The initial uptake of tricarbonyl(1,3-cyclohexadiene)ruthenium with no inhibitor on H-passivated Si(100)-2×1 surface (one H per dimer atom) relative to amorphous SiO2 with 4.1 OH groups per nm² (precursor pressure of 10 Pa) was studied in transition-state theory on ωB97M-V//r2SCAN+rVV10 (no better than guessing on published processes) (remark: r2SCAN+rVV10 missed its lab check on sticking probabilities; first steps on ideal surfaces, not a film's selectivity; one patch of a glass that a learned potential made; the limits are for a further step that takes 1 s or no time; the slab has a lower form; this approach missed its lab check on selectivity; uptake on SiO2 may be too low), where its lower-bound log10 uptake selectivity (rate on H-terminated Si over rate on SiO2) at 150 °C equals -11.5, its lower-bound log10 uptake selectivity (rate on H-terminated Si over rate on SiO2) at 250 °C equals -9.2, its lower-bound log10 uptake selectivity (rate on H-terminated Si over rate on SiO2) at 350 °C equals -7.4, its upper bound on log10 of the ratio of the uptake rate on H-terminated Si to that on SiO2 at 150 °C equals -3.8, its upper bound on log10 of the ratio of the uptake rate on H-terminated Si to that on SiO2 at 250 °C equals -3.1 and its upper bound on log10 of the ratio of the uptake rate on H-terminated Si to that on SiO2 at 350 °C equals -2.6.